(2×1) O/Mo(110) surface (1/2 ML O in 3-fold hollows) with an additional 7.2 adsorbed Cl per nm², reaction HCl(g) → Cl(surface) + 1/2 H2(g), surface area of 1.12 nm² per cell / RPBE//r2SCAN+rVV10 (remark: r2SCAN+rVV10 missed its lab check; a rebuilt layer, which a real surface needn't reach) / mean reaction energy (from zero up to this coverage) -0.36 eV
amorphous In-Ga oxide (In:Ga = 3:1), O atom (bonded to 2 In and 1 Ga; 3.79 Å from the defect) at interstitial H (charge +1; as a hydroxyl; nearest metals Ga at 2.4 Å, In at 2.5 Å, Ga at 2.5 Å, In at 2.5 Å and In at 2.6 Å) / r2SCAN (remark: not checked against measurements; a learned potential made the glass; the structure isn't a minimum in HSE06; without the cell's charged background, about 0.2 eV higher per unit of positive charge; with the core hole its sign may differ) / initial-state O 1s binding-energy shift (relative to its element's mean in the defect-free film) -0.04 eV / initial-state O 1s binding-energy shift (relative to the same atom without the defect) 0.20 eV
isolated neutral Sr–Lu atom pair, collision: head-on, energy: CM frame, electronic state: lowest found / scalar-relativistic Hartree-Fock (remark: not checked against measurements) / distance of closest approach (at 1 eV) 2.639 Å / distance of closest approach (at 3 eV) 2.325 Å / distance of closest approach (at 10 eV) 1.906 Å / distance of closest approach (at 30 eV) 1.549 Å / distance of closest approach (at 100 eV) 1.203 Å / distance of closest approach (at 300 eV) 0.936 Å
polar orthorhombic (Pca21) Hf0.5Zr0.5O2 with B on 12.5% of the cation sites and compensating vacancies on 3.12% of the O sites, stress-free, one quasi-random Hf14Zr14B4O62 cell / r2SCAN+rVV10 / effective coordination number of B 3.0 / mean bond length of B 1.384 Å / effective coordination number of Hf 6.5 / mean bond length of Hf 2.124 Å / effective coordination number of Zr 6.5 / mean bond length of Zr 2.133 Å
gas-phase dissociative electron attachment e⁻ + Rh(EtCp)(CO) → Rh(CO)⁻ + EtCp / B2GP-PLYP-D3(BJ)//ωB97X-D3(BJ) (remark: not checked against measurements; a ground state's spin is unsure) / thermochemical threshold energy at 0 K 1.68 eV
decomposition of surface-bound CH<sub>2</sub> to surface-bound CH and hydrogen adatom on Cu(111) / r2SCAN+rVV10//rev-vdW-DF2 (remark: the same calculation in rev-vdW-DF2 missed its lab check) / activation barrier from the adsorbed reactant 0.93 eV
non-crystalline Ta<sub>2</sub>O<sub>5</sub> with 4.7 surface OH groups per square nanometer, (cyclopentadienyl)trimethoxohafnium adsorbed, A = 1.27 nm² per cell / transition-state theory on HSE06-D3(BJ)//r2SCAN+rVV10 (remark: not checked against measurements; includes a rearrangement of the surface; one patch of a glass that a learned potential made; the slab has a lower form) / Arrhenius activation energy of molecular desorption (250 °C) 2.20 eV / log10 of the rate constant of molecular desorption in s⁻¹ (150 °C) -1.7 / log10 of the rate constant of molecular desorption in s⁻¹ (250 °C) 3.3 / log10 of the rate constant of molecular desorption in s⁻¹ (350 °C) 6.7 / log10 of the rate constant of molecular desorption in s⁻¹ (450 °C) 9.2
amorphous phase of In-Ga-Zn-O with 10:1:1 cation stoichiometry, O atom (bonded to 3 In; to 4 In without the defect; 3.95 Å from the defect) at interstitial H (charge +1; as a hydroxyl; nearest metals In at 2.6 Å, In at 2.6 Å, In at 3.0 Å, In at 3.1 Å and In at 3.2 Å) / LAK on r2SCAN geometries (remark: such values missed their lab check; a learned potential made the glass; includes a lasting rearrangement of the glass) / quadrupole coupling C_Q of ¹⁷O 2.82 MHz
gas-phase reaction VO(NH<sub>2</sub>)⁻ → V(NH<sub>2</sub>)⁻ + O / ωB97M-V//ωB97X-D3(BJ) (remark: not checked against measurements) / dissociation energy at 0 K 6.72 eV
non-crystalline SiO<sub>2</sub> carrying 4.1 OH per nm² of surface, C atom (in C2H4; bonded to 2 H and C, and to Si of the surface) of reacted C2H4 (inserted into a surface Si-O bond), θ = 0.69 nm⁻² / r2SCAN ΔSCF on r2SCAN+rVV10 geometries (remark: its lab check passed, but had no case like this; one small patch, and a learned potential made the glass; the surface is metastable, as it has a lower form; other products may be lower) / core-level C 1s binding energy (from the vacuum level of the adsorbate-free surface, calibrated to one measured line) 290.40 eV
4H-SiC (P63mc), F on C's site next to N on C's site, 4H polytype, charge -1, spin 1/2, on the hexagonal site of C and the quasi-cubic site of C, about C1 symmetry / r2SCAN on HSE06 geometries / net spin on all the C atoms 0.27 electrons / net spin on all the F atoms 0.03 electrons / net spin on all the N atoms 0.00 electrons / net spin on all the Si atoms 0.70 electrons
amorphous oxide of In and Zn in the atomic ratio 1:2, O atom (neighbours Zn at 1.91 Å (which has 3 O), Zn at 1.95 Å (4 O), Zn at 2.00 Å (4 O), Zn at 2.07 Å (5 O); 2.73 Å from the defect) at an O vacancy (charge 0; the missing O was bonded to 1 In and 3 Zn; nearest metals In at 1.9 Å, Zn at 2.0 Å, Zn at 2.5 Å, Zn at 2.6 Å and Zn at 3.3 Å) / HSE06 ΔSCF on r2SCAN geometries (remark: not checked against measurements; a learned potential made the glass; the structure isn't a minimum in HSE06; includes a lasting rearrangement of the glass) / core-level O 1s binding-energy shift (relative to its element's mean in the defect-free film) 0.59 eV
SiF<sub>4</sub> on clean monoclinic HfO<sub>2</sub>(-111), adsorbed as the whole molecule, 0.76 per square nanometre / r2SCAN+rVV10 (remark: at best metastable, as a reacted form is lower in r2SCAN+rVV10) / shortest bond from adsorbate F to surface Hf 2.19 Å / shortest bond from adsorbate Si to surface O 1.64 Å / largest change in Si-F bond length on adsorption 0.245 Å
reaction cyclo[C(CH2CH3)(Si)CHCHCHCH]* → (EtCp)* + Si* on Ni-terminated δ-Ni2Si(100) (axes b < a < c) / optB88-vdW//rev-vdW-DF2 (remark: not checked against measurements; the surface itself rearranges) / reaction energy (each species adsorbed separately) 0.00 eV
Si(100) (2×1) reconstructed surface with every dimer atom capped by one H, reaction [C4H10O3P]* + Ru(tmm)(CO)3 → [C4H10O3P]Ru(tmm)(CO)2* + CO (Ru(tmm)(CO)3 = tricarbonyl(trimethylenemethane)ruthenium) at a full inhibitor layer of butylphosphonic acid (bound by BuPO3H2 + H* → PC4H10O3* + H2; 5.1 per nm²), less one molecule per cell,, A = 1.18 nm² per cell / rev-vdW-DF2//r2SCAN+rVV10 (remark: not checked against measurements; from a constrained structure, not a true saddle) / transition-state energy (relative to the separated reactants) 1.95 eV / activation barrier (from the adsorbed state) 2.46 eV
gaseous BCl(SMe), name: chloro(methanethiolato)boron / ωB97M-V//ωB97X-D3(BJ) (remark: not checked against measurements) / adiabatic ionization energy 6.75 eV
elementary step Al(CH₃)Cl₂* + * → AlCl₂* + CH₃* on Rh(111) / r2SCAN+rVV10//rev-vdW-DF2 (remark: this method puts whole depositions too far uphill; the slab's lower magnetic state isn't used) / reaction energy (each species adsorbed separately) -0.17 eV
amorphous phase of In-Ga-Zn-O with 1:1:2 cation stoichiometry, Zn atom (bonded to 4 O; 3.34 Å from the defect) at an O vacancy holding two H (charge 0; as two H on metals; the missing O was bonded to 1 In, 1 Ga and 2 Zn; nearest metals In at 1.9 Å, Zn at 2.4 Å, Zn at 2.4 Å, Ga at 2.7 Å and Zn at 3.4 Å) / LAK on r2SCAN geometries (remark: such values missed their lab check; a learned potential made the glass; includes a lasting rearrangement of the glass) / quadrupole coupling C_Q of ⁶⁷Zn -20.5 MHz
AlN (P63mc), cleavage through a sheet of B on Al sites in the (10-10) plane, wurtzite structure, 1.62 B per nm² or 1 per 4 primitive cells of the plane, neutral cell, cut between atomic planes 1.79 Å apart, with Al and N outermost on both sides / r2SCAN (remark: not checked against measurements; may depend on the slab's thickness) / change in the relaxed work of separation per B atom (its segregation energy from the crystal to the new surface, negative if it embrittles) -2.39 eV / relative change in the relaxed work of separation (from the pure crystal's) -12.8 % / relaxed work of separation (both faces together) 4.22 J/m²
unsupported ZnO(110) film (NaCl structure, Fm-3m, 7 cation layers), clean slab / HSE06 on r2SCAN+rVV10 geometries (remark: not checked against measurements; it may have no barrier to the lower form; only metastable) / surface energy (mean of both faces) 1.63 J/m2 / energy relative to the bulk wurtzite (P63mc) phase 637.8 meV per cation / magnitude of the difference between its faces' vacuum levels 0.00 eV
Mo substituting for Si at the coincidence interface of tetragonal MoSi2(110) with Ru(0001), antisite density one per 1.24 nm², 7:19 coincidence cell, 4.2° rotation, Ru strained by 1.6% and 1.3% / RPBE (remark: not checked against measurements; an idealized interface, with no sites tried inside the Ru) / segregation energy from a substitutional site in bulk MoSi2 (negative if bound) (most stable site) -2.64 eV
HfF4(100), reaction Hf* + 4 F* + 2 Hacnac(g) → Hf vacancy + HfF2(acnac)2(g) + 2 HF(g) (acnac = 4-iminopent-2-en-2-olate) at a top Hf atom (originally bonded to 6 F), 1.52 nm² cell / RPBE//r2SCAN+rVV10 (remark: r2SCAN+rVV10 missed its lab check on which materials etch) / overall reaction energy per atom removed 1.28 eV
wet-etch step in which aqueous OH⁻ breaks the Si-Sn bond of the SiGeSn cluster model SiF<sub>3</sub>-SnH<sub>3</sub>, 3 additional explicit H₂O, etchant at 1 mol L⁻¹, associative reaction path / ωB97M-V/SMD//B3LYP-D4 (remark: this method missed its lab check; no saddle was found, so a constrained structure stands in for it) / electronic energy of the first transition state relative to the separated reactants (Si-O forms and H transfer) -19.5 kJ/mol
extra Cu atom in FSG dielectric (SiOF) (7% F), q = +1, E<sub>F</sub> = E<sub>g</sub>/2 above the VBM, average of the lowest-energy sites of all cells / PBEsol on r2SCAN geometries (remark: not checked against measurements; the glass is a bond-switching model) / solution energy (against bulk Cu) 2.27 eV / solution energy (against a free Cu atom) -1.81 eV
TaC(100) at zero adsorbate coverage, etch step Cl2(g) → 2 Cl (each on 1 Ta) (Cl2 breaking its Cl-Cl bond), surface area of 1.29 nm² per cell / r2SCAN+rVV10 (remark: not checked against measurements; no saddle was found) / activation barrier (from the start of the path) 0.00 eV
gas-phase DEA channel SeH(CH=CH2) + e⁻ → SeH⁻ + C<sub>2</sub>H<sub>3</sub> / CCSD(T)//ωB97X-D3(BJ) (remark: not checked against measurements) / thermochemical threshold energy at 0 K 0.95 eV
an isolated pair of neutral C and Si atoms, lowest electronic state found, relative to the separate atoms / scalar-relativistic MP2 (remark: not checked against measurements; less sure, as one determinant describes the pair poorly) / interaction energy (1.2 Å apart) 4.945 eV / interaction energy (1.3 Å apart) 1.141 eV
Sc<sub>5</sub>Pt<sub>9</sub>Si<sub>7</sub> (P-6), relaxed using the r2SCAN functional / PBEsol + Boltzmann transport with a constant mean free path (remark: the same calculation in r2SCAN missed its lab check; so anisotropic that a polycrystal's value can lie far from the mean) / ordinary weak-field Hall coefficient at 295 K (negative if electron-like) (field along a) 32.6 ×10⁻¹⁰ m³/C / ordinary weak-field Hall coefficient at 295 K (negative if electron-like) (field along c) -20.8 ×10⁻¹⁰ m³/C / ordinary weak-field Hall coefficient at 295 K (negative if electron-like) (averaged over directions) 14.8 ×10⁻¹⁰ m³/C
antipolar orthorhombic (Pbca) ZrO2 with Ce on 12.5% of the cation sites, with the dopants filling adjacent cation planes in turn, normal to the polar phase's c axis, Zr<sub>28</sub>Ce<sub>4</sub>O<sub>64</sub> periodic cell, no epitaxial constraint, relaxed lattice / PBEsol (remark: not checked against measurements) / energy relative to the polar Pca21 phase -7.5 meV per formula unit
surface reaction CCHCHC(ads) → CHCHC(ads) + C(ads) on the Si/Ti-terminated (131) face of C54-TiSi<sub>2</sub> (lattice parameters a < b < c) / rev-vdW-DF2 (remark: this method missed its lab check; the saddle has no imaginary mode on a rigid slab; the barrier may be too low, as DFT didn't follow the whole path) / activation barrier from the adsorbed reactant 1.60 eV
amorphous Ga-Zn oxide (Ga:Zn = 1:2), Ga atom (neighbours O at 1.79, 1.83 and 1.84 Å; nearest metal Ga at 2.88 Å; 1.75 Å from the defect) at an O vacancy (charge +1; the missing O was bonded to 2 Ga and 1 Zn; nearest metals Ga at 1.7 Å, Ga at 1.7 Å, Zn at 2.2 Å, Zn at 2.7 Å and Zn at 3.6 Å) / LAK on r2SCAN geometries (remark: a learned potential made the glass; this form is never the stable one in HSE06) / net s spin on the atom (in its PAW sphere) 0.019 electrons / net p spin on the atom (in its PAW sphere) 0.056 electrons / net d spin on the atom (in its PAW sphere) 0.016 electrons
Si-doped polar orthorhombic ZrO<sub>2</sub> (Pca2₁) with Si on 6.25% of cation sites, fully relaxed, one Zr<sub>30</sub>Si<sub>2</sub>O<sub>64</sub> special quasirandom structure (SQS), single-domain, x_1 along the long axis and x_3 along P, with P referenced to fluorite / PBEsol (remark: not checked against measurements) / piezoelectric constant e33 -1.58 C/m² / piezoelectric constant e31 -1.63 C/m² / piezoelectric constant e32 -1.65 C/m² / piezoelectric constant e15 -0.30 C/m² / piezoelectric constant e24 0.86 C/m²